Q: What does B2GP-PLYP-D3(BJ)//ωB97X-D3(BJ) give for the gas-phase dissociative electron attachment e⁻ + CF2CFCF2 → CF2CFCF⁻ + F (parent molecule: pentafluoroallyl radical) (remark: not checked against measurements)?
A: The minimum energy thermochemically required for the reaction at 0 K is 2.75 eV.

Task: estimate the PBE0-D3(BJ)//ωB97X-D3(BJ) result for the gas-phase dissociative electron attachment e⁻ + MoCpCl(CO)2 → MoCl(CO)2⁻ + Cp (remark: not checked against measurements; a ground state's spin is unsure).
Answer: minimum energy thermochemically required for the reaction at 0 K 1.46 eV

Q: What does ωB97M-V//ωB97X-D3(BJ) give for the gas-phase dissociative electron attachment e⁻ + GeF2(NH2) → GeF2⁻ + NH2 (remark: not checked against measurements)?
A: The minimum energy thermochemically required for the reaction at 0 K is 0.57 eV.

Q: What does PBE0-D3(BJ)//ωB97X-D3(BJ) give for the gas-phase dissociative ionization e⁻ + Me2S → CH3SCH2 + H⁺ + 2 e⁻ (parent molecule: dimethyl sulfide) (remark: not checked against measurements)?
A: The minimum energy thermochemically required for the reaction at 0 K is 17.44 eV.

Task: estimate the B2GP-PLYP-D3(BJ)//ωB97X-D3(BJ) result for the gas-phase ion-pair formation e⁻ + SiHMe2 → SiMe2⁺ + H⁻ + e⁻ (remark: not checked against measurements).
Answer: minimum energy thermochemically required for the reaction at 0 K 9.94 eV

Q: What does PBE0-D3(BJ)//ωB97X-D3(BJ) give for the gas-phase dissociative electron attachment e⁻ + SnMe2F → SnMeF + CH3⁻ (remark: not checked against measurements)?
A: The minimum energy thermochemically required for the reaction at 0 K is 1.42 eV.

Q: What does B2GP-PLYP-D3(BJ)//ωB97X-D3(BJ) give for the gas-phase ion-pair formation e⁻ + c-C5HF7 → C5HF6⁺ (SMILES F[C]1C(F)=CC(F)(F)C1(F)F) + F⁻ + e⁻ (parent molecule: 1,3,3,4,4,5,5-heptafluorocyclopentene) (remark: not checked against measurements)?
A: The minimum energy thermochemically required for the reaction at 0 K is 9.89 eV.

Q: What does ωB97M-V//ωB97X-D3(BJ) give for the gas-phase reaction e + GeF(NH₂) → Ge(NH₂) + F⁺ + 2e (remark: not checked against measurements)?
A: The minimum energy thermochemically required for the reaction at 0 K is 22.94 eV.

Task: estimate the B2GP-PLYP-D3(BJ)//ωB97X-D3(BJ) result for the gas-phase DEA reaction PH(OH) + e⁻ → P(OH) + H⁻ (remark: not checked against measurements).
Answer: minimum energy thermochemically required for the reaction at 0 K 2.52 eV

Task: estimate the ωB97M-V//ωB97X-D3(BJ) result for the gas-phase dissociative ionization e⁻ + ZnCl2(py) → ZnCl2 + pyridine⁺ + 2 e⁻ (py: pyridine) (remark: not checked against measurements).
Answer: minimum energy thermochemically required for the reaction at 0 K 10.21 eV

Q: What does ωB97M-V//ωB97X-D3(BJ) give for the reaction GeH₂(NH₃)(g) + e⁻ → GeH(NH₃)⁺(g) + H(g) + 2e⁻ (remark: not checked against measurements)?
A: The minimum energy thermochemically required for the reaction at 0 K is 9.25 eV.

Task: estimate the PBE0-D3(BJ)//ωB97X-D3(BJ) result for formation of the SiH₃⁺ fragment ion via e⁻ + As(SiH₃) → As + SiH₃⁺ + 2e⁻ in the gas phase (remark: not checked against measurements).
Answer: minimum energy thermochemically required for the reaction at 0 K 10.69 eV

Q: What does ωB97M-V//ωB97X-D3(BJ) give for the gas-phase dissociative electron attachment e⁻ + ReO3Br → ReO2Br⁻ + O (remark: not checked against measurements; unsure, as CCSD(T) disagrees)?
A: The minimum energy thermochemically required for the reaction at 0 K is 3.11 eV.

Q: What does PBE0-D3(BJ)//ωB97X-D3(BJ) give for the gas-phase dissociative electron attachment e⁻ + MgH(tBu) → Mg(tBu) + H⁻ (remark: not checked against measurements)?
A: The minimum energy thermochemically required for the reaction at 0 K is 2.06 eV.

Q: What does ωB97M-V//ωB97X-D3(BJ) give for the gas-phase dissociative electron attachment e⁻ + TiCl3(StBu) → TiCl2(StBu) + Cl⁻ (remark: not checked against measurements)?
A: The minimum energy thermochemically required for the reaction at 0 K is 0.13 eV.

Task: estimate the ωB97M-V//ωB97X-D3(BJ) result for the gas-phase dissociative ionization e⁻ + Mo(CO)2(PH3) → Mo(CO)(PH3) + CO⁺ + 2 e⁻ (remark: not checked against measurements; a ground state's spin is unsure).
Answer: minimum energy thermochemically required for the reaction at 0 K 16.55 eV

Task: estimate the ωB97M-V//ωB97X-D3(BJ) result for the gas-phase dissociative ionization e⁻ + SiMe(NMe2)2 → Si(NMe2)2⁺ + CH3 + 2 e⁻ (remark: not checked against measurements).
Answer: minimum energy thermochemically required for the reaction at 0 K 9.20 eV

Task: estimate the CCSD(T)//ωB97X-D3(BJ) result for the dipolar dissociation (DD) channel e⁻ + SeI₂ → I⁻ + [SeI]⁺ + e⁻ (gas phase) (remark: not checked against measurements).
Answer: minimum energy thermochemically required for the reaction at 0 K 7.29 eV

Q: What does PBE0-D3(BJ)//ωB97X-D3(BJ) give for the gas-phase ion-pair formation e⁻ + Co(CO)(NO)(CNMe) → Co(CO)(NO)⁺ + CNMe⁻ (as loosely held pieces) + e⁻ (CNMe: methyl isocyanide) (remark: not checked against measurements)?
A: The minimum energy thermochemically required for the reaction at 0 K is 9.41 eV.

Q: What does ωB97M-V//ωB97X-D3(BJ) give for the gas-phase dissociative ionization e⁻ + InMe2(CH2SiMe3) → InMe2⁺ + CH2SiMe3 + 2 e⁻ (remark: not checked against measurements)?
A: The minimum energy thermochemically required for the reaction at 0 K is 8.63 eV.

Q: What does r²SCAN-D4//ωB97X-D3(BJ) give for the gas-phase dissociative electron attachment e⁻ + SbF2Cl → SbF2 + Cl⁻ (remark: not checked against measurements)?
A: The minimum energy thermochemically required for the reaction at 0 K is 0.09 eV.

Q: What does B2GP-PLYP-D3(BJ)//ωB97X-D3(BJ) give for the gas-phase ion-pair formation e⁻ + ZnMe(OH) → Zn(OH)⁻ + CH3⁺ + e⁻ (remark: not checked against measurements)?
A: The minimum energy thermochemically required for the reaction at 0 K is 11.43 eV.

Q: What does ωB97M-V//ωB97X-D3(BJ) give for the gas-phase dissociative ionization e⁻ + SnH3Br → SnH2Br⁺ + H + 2 e⁻ (remark: not checked against measurements)?
A: The minimum energy thermochemically required for the reaction at 0 K is 10.83 eV.

Task: estimate the B2GP-PLYP-D3(BJ)//ωB97X-D3(BJ) result for the gas-phase dissociative ionization e⁻ + InH(NMe3) → In(NMe3)⁺ + H + 2 e⁻ (remark: not checked against measurements).
Answer: minimum energy thermochemically required for the reaction at 0 K 7.16 eV

Task: estimate the CCSD(T)//ωB97X-D3(BJ) result for the Co(CO)⁺ + CO + 2e⁻ channel in electron ionization of gas-phase Co(CO)₂ (remark: not checked against measurements; a large triples correction).
Answer: minimum energy thermochemically required for the reaction at 0 K 8.88 eV

Q: What does r²SCAN-D4//ωB97X-D3(BJ) give for the gas-phase dissociative ionization e⁻ + CuCp(CNMe) → CuCp + CNMe⁺ + 2 e⁻ (CNMe: methyl isocyanide) (remark: not checked against measurements)?
A: The minimum energy thermochemically required for the reaction at 0 K is 13.77 eV.

Q: What does CCSD(T)//ωB97X-D3(BJ) give for the dipolar dissociation (DD) channel e⁻ + WSCl₂ → S⁻ + [WCl₂]⁺ + e⁻ (gas phase) (remark: not checked against measurements; a ground state's spin is unsure)?
A: The minimum energy thermochemically required for the reaction at 0 K is 11.51 eV.

Q: What does ωB97M-V//ωB97X-D3(BJ) give for the gas-phase dissociative ionization e⁻ + GaCl2(StBu) → GaCl2 + StBu⁺ (rearranged) + 2 e⁻ (remark: not checked against measurements)?
A: The minimum energy thermochemically required for the reaction at 0 K is 9.63 eV.

Task: estimate the r²SCAN-D4//ωB97X-D3(BJ) result for the SiH₃⁺ + SH + 2e⁻ channel in electron ionization of gas-phase SiH₃(SH) (remark: not checked against measurements).
Answer: minimum energy thermochemically required for the reaction at 0 K 11.90 eV

Task: estimate the r²SCAN-D4//ωB97X-D3(BJ) result for the gas-phase dissociative electron attachment e⁻ + InMe2(NHtBu) → InMe(NHtBu)⁻ + CH3 (remark: not checked against measurements).
Answer: minimum energy thermochemically required for the reaction at 0 K 0.91 eV

Task: estimate the CCSD(T)//ωB97X-D3(BJ) result for the ionizing electron–molecule collision e + Ir(NH₂) → NH₂ + Ir⁺ + 2e in the gas phase (remark: not checked against measurements; a ground state's spin is unsure).
Answer: minimum energy thermochemically required for the reaction at 0 K 11.78 eV

Q: What does PBE0-D3(BJ)//ωB97X-D3(BJ) give for the gas-phase dissociative ionization e⁻ + AlCl2(NMe3) → AlCl2⁺ + NMe3 + 2 e⁻ (remark: not checked against measurements)?
A: The minimum energy thermochemically required for the reaction at 0 K is 9.35 eV.